DFT results

## interstitially incorporated O2 molecule in amorphous gallium-zinc oxide (Ga:Zn molar ratio of 1:2), adjacent to a void, where the 0 charge state is a spin-triplet O2 molecule with one O coordinated to no cation and the other to Zn at 2.48 Å, Fermi energy at the conduction band edge, with respect to gaseous O2
r²SCAN results
remark: a learned potential made the glass; not checked against measurements, and a related check on crystals missed; without dispersion; one site in one model; includes a lasting rearrangement of the glass
formation energy (charge 0): -0.02 eV
formation energy (charge -2): -0.98 eV

## atomic Co adsorbed on Co(0001)
optB88-vdW//rev-vdW-DF2 results
remark: the same calculation in rev-vdW-DF2 missed its lab check
formation energy (against Co(s)): 0.98 eV

## CCHCCHO on the (10-11) surface of ruthenium
r2SCAN+rVV10//rev-vdW-DF2 results
remark: the same calculation in rev-vdW-DF2 missed its lab check
formation energy (against CH4(g), H2O(g) and H2(g)): 4.05 eV

## amorphous indium gallium zinc oxide (In:Ga:Zn = 2:1:1 in atomic ratio) with interstitial oxygen, at a site where it rests at charge 0 as a peroxide ion, with O bonded to In at 2.25 Å, In at 2.34 Å, and O bonded to In at 2.23 Å, In at 2.29 Å, In at 2.30 Å, Fermi level at the conduction band minimum, against ½O2
DD-PBE0 results
remark: a learned potential made the glass; not checked against measurements, and a related check on crystals missed; a single hole may be bound too weakly; one site in one model; a lower form of another sort isn't counted
formation energy (charge -1): 0.13 eV

## O_i near the a-Al2O3/a-InGa3Zn2O8 interface, 1.6 Å from interface 2 in a-InGa3Zn2O8, bonded to 1 O for q = +2 and to 2 Ga + 1 Zn for q = -2, E_F at the VBM of a-InGa3Zn2O8, relative to O2 molecules
HSE results
remark: one site in one model; not checked against measurements
formation energy (charge +1): -0.81 eV
formation energy (charge 0): 0.75 eV

## atomic hydrogen on the nickel/silicon-terminated (111) face of NiSi precovered with silicon at 13.0 atoms/nm², supercell area of 1.16 nm²
rev-vdW-DF2 results
remark: this method missed its lab check on clean surfaces
formation energy (against H2(g)): -0.44 eV
change in adsorption energy from the clean surface (positive if weaker): 0.16 eV

## adsorbed CH2CHC on Co/Si-terminated CoSi(100)
rev-vdW-DF2 results
remark: this method missed its lab check
formation energy (against CH4(g) and H2(g)): 3.20 eV

## SiF3 adsorbed on Si-terminated IrSi(011) (axes b < a < c)
rev-vdW-DF2 results
remark: this method missed its lab check
formation energy (against HF(g), SiH4(g) and H2(g)): -5.07 eV